DFT results

Mo(PF) adsorbed on Mo(110) was studied in rev-vdW-DF2 (remark: this method missed its lab check; some starts fell apart, so it may be short-lived), where its formation energy referenced to solid Mo and gas-phase HF, PH₃ and H₂ equals -1.54 eV. Si interstitial inside the layer of free-standing monolayer 2H-MoTe₂ was studied in r²SCAN+rVV10 with spin–orbit coupling (remark: such values missed their lab check), where its (+/0) CTL above the VBM equals -0.31 eV, its (+/0) CTL below the CBM equals 1.35 eV, its vacuum-referenced (+1/0) charge transition level equals -5.25 eV, its (0/-) CTL above the VBM equals 1.29 eV, its (0/-) CTL below the CBM equals -0.25 eV and its vacuum-referenced (0/-1) charge transition level equals -3.66 eV. the acid dissociation [Ru(HO₂)(H₂O)₅]²⁺ ⇌ [Ru(HO₂)(OH)(H₂O)₄]⁺ + H⁺ in water (ligand, in any protonation state: peroxide) was studied in ωB97M-V/SMD//B3LYP-D4 with no outer waters and a literature proton hydration energy (remark: this method missed its lab check; the method's mean absolute error on like measurements is 4.1 log units), where its pKa (25 °C) equals -0.5 and its ΔG° of reaction at 25 °C equals -3.1 kJ mol⁻¹. An isolated [100] nanowire with a diameter of 1.01 nm, made of tantalum arsenide (TaAs) (space group #109) (wire stoichiometry Ta₈As₈, 16 atoms in the 1D unit cell, temperature 300 K, axial current flow) was studied in PBEsol + non-self-consistent spin-orbit coupling on rescaled r²SCAN geometries (remark: not checked against measurements; partly reconstructed from the ideal cut), where its ballistic conductance G with a rigid -0.2 eV shift of the Fermi level equals 2.99 G₀, its ballistic conductance G with a rigid -0.1 eV shift of the Fermi level equals 2.31 G₀, its ballistic conductance G with a rigid +0.1 eV shift of the Fermi level equals 2.88 G₀ and its ballistic conductance G with a rigid +0.2 eV shift of the Fermi level equals 3.66 G₀.